{"compound": "PdNiIn2Bi(11-20) slab", "space_group": "#156", "system": "8.9 Å film", "method": "HSE03", "remark": "doubtful: it includes the strain energy of another functional's geometry", "specific surface energy [J/m2]": 0.67}
{"compound": "WPtCu", "space_group": "#129", "system": "neutral Cu_W, 54-atom cell", "method": "r2SCAN", "average outward displacement of the defect's nearest neighbors [Å]": -0.017, "greatest distance moved by any host atom [Å]": 0.039}
{"compound": "CsKAgSb(110) slab", "space_group": "#40", "system": "12.8 Å film", "method": "MS-B86bl", "remark": "doubtful: it includes the strain energy of another functional's geometry", "specific surface energy [J/m2]": 0.42}
{"compound": "Mg4Au2Sn", "space_group": "#166", "system": "neutral Mg_Au, 28-atom cell", "method": "vdW-DF3-opt1", "density of states within about 0.4 eV of the Fermi energy [states/eV per atom]": 0.329}
{"compound": "KCu2TaSe4", "space_group": "#6", "method": "DD-r2SCANH", "calculated widest band gap in the vicinity of the Fermi level [eV]": 2.947, "calculated HOMO-LUMO gap [eV]": 2.947}
{"compound": "Zr3CoAl3Sn2", "space_group": "#189", "method": "HSE06", "remark": "doubtful: it includes the strain energy of another functional's geometry", "formation energy [eV/atom]": -0.53}
{"compound": "Ag2In2SeTe3", "space_group": "#5", "method": "PBEsol", "compression modulus [GPa]": 46}
{"compound": "Lu2S2Te(010) slab", "space_group": "#71", "system": "10.4 Å film", "method": "r2SCAN+D3(BJ)-ATM+SOC", "electron affinity χ [eV]": 3.41}
{"compound": "MgAu2AgAl2", "space_group": "P-3m1", "method": "PBEsol", "remark": "without LO-TO splitting", "highest Γ-point phonon frequency [cm-1]": 273}
{"compound": "Ti2Se3(10-11) slab", "space_group": "#167", "system": "10.3 Å film", "method": "r2SCAN+SOC", "remark": "doubtful: the gap is so narrow that the bands may be crossed or inverted", "calculated energy band gap [eV]": 0.05}
{"compound": "LiZrRhPb", "space_group": "F-43m", "method": "PBEsol", "VRH Poisson's ratio": 0.299, "isotropic aggregate VP [km/s]": 4.540, "transverse acoustic velocity vT in polycrystalline form [km/s]": 2.430, "θD from the mean sound velocity [K]": 314.2}
{"compound": "In2Te(0001) slab", "space_group": "#164", "system": "16.6 Å film", "method": "LDA", "specific surface energy [J/m2]": 0.52}
{"compound": "Zr5Te6", "space_group": "#164", "system": "S_Te (site 3 of 3), 1 in 18", "method": "HSE06", "substitutional energy [eV]": -0.76}
{"compound": "Ta2W2Ir", "space_group": "#139", "method": "r2SCAN+rVV10+SOC", "calculated energy band gap [eV]": 0.00}
{"compound": "Ba2MgSn6(10-10) slab", "space_group": "#164", "system": "12.0 Å film", "method": "HISS", "calculated energy band gap [eV]": 0.00}
{"compound": "Sc2Te3", "space_group": "#71", "method": "HISS", "calculated minimum direct band gap [eV]": 1.696}
{"compound": "HfTiVSe6", "space_group": "Cm", "method": "r2SCAN+SOC", "magnetic moment [μB/atom]": 0.15}
{"compound": "MgZn2HgSeTe3", "space_group": "#6", "method": "HSE06", "remark": "doubtful: it includes the strain energy of another functional's geometry", "enthalpy of mixing ΔH_mix from the Pmm2 end members MgZn3SeTe3 and MgHg3SeTe3 [meV per atom]": 3.802}
{"compound": "V3O7", "space_group": "#59", "method": "HLE16", "maximum atom-resolved spin moment [μ_B]": 1.296}
{"compound": "Pb7SSe5Te", "space_group": "#8", "system": "neutral V_Se (site 2 of 5), 42-atom cell", "method": "r2SCAN", "average outward displacement of the defect's nearest neighbors [Å]": -0.128, "greatest distance moved by any host atom [Å]": 0.353}
{"compound": "KBaHgSb", "space_group": "#216", "method": "PET-OMat-S (machine-learned potential)", "volume per atom [Å3/atom]": 37.0}
{"compound": "Ba2La2NiTe2O12", "space_group": "R-3", "system": "neutral Ni interstitial, 38-atom cell", "method": "r2SCAN", "remark": "doubtful: the moment doesn't fit the electron count, so bands are partly filled on this k-mesh", "total spin magnetic moment of the cell [μ_B]": 4.132, "maximum atom-resolved spin moment [μ_B]": 1.468}
{"compound": "W3Mo3Ni2", "space_group": "#99", "system": "neutral V_Ni (next to 8 Mo and 4 W), 32-atom cell, from the pure elements", "method": "BLYP", "remark": "doubtful: it includes the strain energy of another functional's geometry", "energy of formation [eV]": 2.10}
{"compound": "Ti2TaRh3", "space_group": "P4/mmm", "method": "MACE-MPA-0 (machine-learned potential)", "lowest optical phonon frequency at Γ (imaginary shown as negative) [cm-1]": 60.33}
{"compound": "HfMoO5", "space_group": "#15", "method": "r2SCAN", "average nearest-neighbor distance around Hf (CN = 6) [Å]": 2.086}
{"compound": "ZrNi4P2", "space_group": "P42/mnm", "system": "(001) surface, 7.1 Å film", "method": "LDA", "workfunction [eV]": 4.75}
{"compound": "TiNbS4", "space_group": "P2/m", "method": "GFN1-xTB (tight binding)", "remark": "doubtful: it relaxed to a cell whose proportions differ from the given one's by over 8%", "volume per atom [Å3/atom]": 16.0}
{"compound": "InGa2Te4(101) slab", "space_group": "#121", "system": "10.9 Å film", "method": "vdW-DF3-opt1", "ionization energy [eV]": 5.07}
{"compound": "SrHfO3", "space_group": "Cmcm", "system": "Ag substituting for Sr (4-fold site), 1 in 8", "method": "optB88-vdW", "remark": "doubtful: it includes the strain energy of another functional's geometry", "substitutional energy [eV]": 7.79}
{"compound": "LaFeCN", "space_group": "P4/nmm", "system": "(100) surface, 3.6 Å film", "method": "r2SCAN", "specific surface energy [J/m2]": 1.73}
{"compound": "alpha-Ta(001) slab", "system": "4.9 Å film", "method": "HSE06", "workfunction [eV]": 3.68, "lab value": "work function = 4.15 eV (single crystal, (001) face)"}
{"compound": "CsMoO3", "space_group": "#11", "method": "PBEsol", "calculated energy band gap [eV]": 0.81}